DFT results

Formula, Space group, Method, ΔEf [eV per atom]
NiPd2PtGe2, P-4m2, LAK, -0.4